{"compound": "Ca2PtSn3", "space_group": "Fmmm, No. 69", "method": "r2SCAN", "intensity reflection coefficient at 450 nm [%]": 43, "intensity reflection coefficient at 550 nm [%]": 51, "intensity reflection coefficient at 633 nm [%]": 52, "intensity reflection coefficient at 650 nm [%]": 52}
{"compound": "BaAg2MgV2O8", "space_group": "P-3, No. 147", "method": "r2SCAN", "calculated min. direct gap [eV]": 3.26}
{"compound": "Ba2YTe3", "space_group": "C2/m, No. 12", "method": "r2SCAN+rVV10", "electronic density of states at the Fermi level N(E_F) [per eV per atom]": 0.36}
{"compound": "Ba2GdGaS5", "space_group": "P-1, No. 2", "method": "r2SCAN+rVV10", "V/N [A^3/atom]": 26}